At the PBEsol level, the (2 2 1) facet of titanium nitride (TiN) [#225] (N-terminated (111) vicinal, no reconstruction, lowest-energy step termination at mid-range μ in PBEsol, lowest CN = 3 (N), N step excess of −0.67 atoms per period over bulk and terrace contributions) (remark: not checked against measurements) shows a specific surface energy (chemical potentials midway between the pure elements' limits) of 3.34 J m⁻².